GGA-PBEsol predicts that HfZr2SnS8 (hafnium zirconium tin sulfide) (I-4) has a calculated density of 5.023 g cm⁻³, an average nearest-neighbour interatomic distance of 2.483 Å, a cell parameter a of 6.157 Å, a lattice parameter c of 12.84 Å and an average first-shell bond length around the S site of 2.555 Å. PET-OMat-S (machine-learned potential) gives Mg7S6Se (Imm2) a lowest q = 0 optical phonon frequency ν_opt (minus sign if imaginary) of 48.45 cm⁻¹.